* zinc-blende GaP (F-43m, cubic), complex of a P monovacancy and P-site N, in the q = -1 charge state: r2SCAN (remark: such values missed their lab check, which had only other elements; one k-point can split like atoms by about 0.3 eV) Ga 2p EB(defective) − EB(pristine) in the initial-state picture for an atom 0.9 Å from the defect centre 0.29 eV, Ga 2p EB(defective) − EB(pristine) in the initial-state picture for an atom 2.5 Å from the defect centre 0.20 eV, Ga 2p EB(defective) − EB(pristine) in the initial-state picture for an atom 2.7 Å from the defect centre 0.12 eV, Ga 2p EB(defective) − EB(pristine) in the initial-state picture for an atom 2.9 Å from the defect centre -0.03 eV, Ga 2p EB(defective) − EB(pristine) in the initial-state picture for an atom 3.0 Å from the defect centre 0.18 eV, P 2p EB(defective) − EB(pristine) in the initial-state picture for an atom 3.0 Å from the defect centre -0.15 eV
* GaSb-I, complex of a Sb monovacancy and Sb-site Si, in the q = 0 charge state: r2SCAN (remark: such values missed their lab check, which had only other elements; one k-point can split like atoms by about 0.3 eV) Ga 2p EB(defective) − EB(pristine) in the initial-state picture for an atom 4.1 Å from the defect centre 0.36 eV, Ga 2p EB(defective) − EB(pristine) in the initial-state picture for an atom 4.4 Å from the defect centre -0.21 eV, Sb 3d EB(defective) − EB(pristine) in the initial-state picture for an atom 4.8 Å from the defect centre -0.07 eV, Sb 3d EB(defective) − EB(pristine) in the initial-state picture for an atom 4.9 Å from the defect centre 0.13 eV, Sb 3d EB(defective) − EB(pristine) in the initial-state picture for an atom 5.5 Å from the defect centre 0.03 eV, Sb 3d EB(defective) − EB(pristine) in the initial-state picture for an atom 5.6 Å from the defect centre -0.08 eV
* wurtzite GaN, complex of Ga-site Ca and N-site As, in the q = +3 charge state: r2SCAN (remark: such values missed their lab check, which had only other elements) Ga 2p EB(defective) − EB(pristine) in the initial-state picture for an atom 3.0 Å from the defect centre 1.54 eV, Ga 2p EB(defective) − EB(pristine) in the initial-state picture for an atom 3.1 Å from the defect centre 1.47 eV, Ga 2p EB(defective) − EB(pristine) in the initial-state picture for an atom 3.3 Å from the defect centre 1.01 eV, initial-state ΔBE(Ga 2p) w.r.t. perfect crystal (one atom at r = 3.5 Å from defect center, 3rd highest value of 3 site types at this r) 1.12 eV, initial-state Ga 2p core-level shift (ΔBE) from pristine bulk for one atom in the shell 3.5 Å from the defect center, ranked 2nd of the shell's 3 site classes by decreasing value 1.36 eV, initial-state Ga 2p ΔBE referenced to the defect-free host (1 atom, distance to defect center 3.5 Å, algebraic maximum over 3 nonequivalent sites at that distance) 1.75 eV
* beta-Ga2O3 (C2/m), F on O's site next to Zn on Ga's site, charge 0, on the O site with 3 Ga at 1.84 to 1.94 Å and the Ga site with 4 O at 1.84 to 1.87 Å: r2SCAN (remark: such values missed their lab check, which had only other elements) initial-state contribution to the Ga 2p XPS binding-energy shift from the pristine crystal, averaged over 2 atoms 2.8 Å from the defect centre 0.38 eV, initial-state contribution to the Ga 2p XPS binding-energy shift from the pristine crystal, averaged over 2 atoms 3.1 Å from the defect centre -0.19 eV